First-principles data

cleavage of SiH₂Cl₂* into SiHCl₂* + H* on a tetragonal WSi₂(112) slab terminated by Si and pre-covered by 4.0 N(CH₃)₂ per nm², 1.24 nm² surface supercell | rev-vdW-DF2 (remark: this method missed its lab check on clean surfaces' barriers; the barrier may be too high, as the path starts above the reactants' lowest state) | activation barrier from the adsorbed reactant 0.89 eV | reverse activation barrier from the separately adsorbed products 1.47 eV | energy of the transition state relative to the gas-phase reactant 0.57 eV
α-cristobalite SiO2(101) with 4.9 single silanols per nm², band of the rock of CH3 bonded to C (the higher in wavenumber of 2 such; one mode per cell) at the reacting site after the step O-H* + Hf(MeCp)2Me(OMe) → O-Hf(MeCp)Me(OMe)* + MeCpH, 1.6 nm² cell | r2SCAN+rVV10 (remark: not checked against measurements; the product may have lower forms) | infrared intensity (per cell, field normal to the surface) 1.4 km/mol
the gas-phase protolysis SiH3N(CH3)2 + H2O2 → SiH2(N(CH3)2)(OOH) + H2 | transition-state theory with Eckart tunneling on r2SCAN-D4//ωB97X-D3(BJ) (remark: the same calculation in ωB97M-V missed its lab check on rates) | log10 of the rate constant in cm³ molecule⁻¹ s⁻¹ (100 °C, high-pressure limit) -29.3 | log10 of the rate constant in cm³ molecule⁻¹ s⁻¹ (200 °C, high-pressure limit) -26.2 | log10 of the rate constant in cm³ molecule⁻¹ s⁻¹ (300 °C, high-pressure limit) -24.2 | log10 of the rate constant in cm³ molecule⁻¹ s⁻¹ (400 °C, high-pressure limit) -22.7
a-In–Ga–Zn–O with cation ratio In:Ga:Zn = 5:1:3, H atom (neighbours In at 1.95 Å (which has 5 O), In at 2.05 Å (5 O), In at 2.19 Å (5 O); nearest O at 2.69 and 2.87 Å) at an O vacancy holding one H (charge +1; as H on metal; the missing O was bonded to 4 In; nearest metals In at 2.0 Å, In at 2.0 Å, In at 2.3 Å, In at 3.6 Å and In at 3.6 Å) | HSE06 on r2SCAN geometries (remark: such values missed their lab check, which had only other elements; a learned potential made the glass; the sign means little, as η is near 1) | quadrupole coupling C_Q of ²H -0.034 MHz | field-gradient asymmetry η 0.96